DFT-PBE predicts that ordered CdSe0.5S0.5 (space group Cm, no. 8) has an energy of mixing from CdSe and CdS in the P63mc structure of 6.458 meV/atom.